DFT results

near-interface N-Ga3 dangling bond for Al<sub>2</sub>O<sub>3</sub> on GaN(0001), d = 1.3 Å into GaN, interface 2: N-polar GaN(000-1)/Al<sub>2</sub>O<sub>3</sub>; HSE (remark: one site in one model; this method failed its lab check on Si and SiC); defect transition level (0/-1) above E<sub>V</sub> of GaN 1.49 eV
Ga vacancy (V_Ga) near the heterojunction of pseudomorphic Al<sub>0.5</sub>Ga<sub>0.5</sub>N with GaN(0001), 6.0 Å deep in Al<sub>0.5</sub>Ga<sub>0.5</sub>N, from interface 2 (N-polar (000-1) GaN against Al<sub>0.5</sub>Ga<sub>0.5</sub>N), 4-fold N coordinated; r²SCAN (remark: one site in one model; the same calculation in HSE06 missed its lab check); defect transition level (0/-1) above E<sub>V</sub> of GaN 0.71 eV; defect transition level (-1/-2) above E<sub>V</sub> of GaN 1.13 eV